DFT results

| Compound | Case | Method | Remark | Relative enthalpy ΔH at 298 K (isolated reactants taken as zero) [kJ/mol] |
|---|---|---|---|---|
| product complex of the gas-phase abstraction Ni(tmeda)Cl2 + NH2 → Ni(CH3N(CH3)CH2CHN(CH3)CH3)Cl2 + NH3 | doublet; tmeda: tetramethylethylenediamine | PW6B95-D3(BJ)//ωB97X-D3(BJ) | not checked against measurements; spin-contaminated | -142.0 |
| encounter complex in the gas-phase protolytic reaction of HfF₄ with PH₃ yielding Hf(PH₂)F₃ and HF | singlet | PW6B95-D3(BJ)//ωB97X-D3(BJ) | not checked against measurements | -39.5 |
| WH₃(O)Cl···AlH₂Cl product complex formed by gas-phase ligand exchange between WH₂(O)Cl₂ and AlH₃ | singlet | PW6B95-D3(BJ)//ωB97X-D3(BJ) (ωB97X-V for some structures) | not checked against measurements | -174.1 |
| encounter complex in the gas-phase protolytic reaction of SiHCl(OH)₂ with H₂O yielding SiH(OH)₃ and HCl | singlet | PW6B95-D3(BJ)//ωB97X-D3(BJ) | not checked against measurements | -25.8 |
| reactant complex of the gas-phase oxidative addition Ru(cod)(CO)2 + H2O → RuH(cod)(OH)(CO)2 | singlet; cod: 1,5-cyclooctadiene | r2SCAN-D4//ωB97X-D3(BJ) | not checked against measurements | -26.6 |
| reactant complex (RC) of the silylation RuF₅(g) + SiHCl₃(g) → Ru(SiCl₃)F₄(g) + HF(g) | quartet | PBE0-D3(BJ)//ωB97X-D3(BJ) | not checked against measurements | -71.6 |
| the product complex of the gas-phase ligand exchange Cu(dmap)2 + AlCl3 → Cu(dmap)Cl + Al(dmap)Cl2 | doublet; dmap: 1-dimethylamino-2-propoxide | PBE0-D3(BJ)//ωB97X-D3(BJ) | not checked against measurements | -325.0 |
| the reactant complex of the gas-phase ligand exchange Cu(iPr-amd) + SiCl4 → CuCl + SiCl3N(C(CH3)(NCH(CH3)2))(CH(CH3)2) | singlet; iPr-amd: N,N'-diisopropylacetamidinate | ωB97M-V//ωB97X-D3(BJ) | not checked against measurements | -53.8 |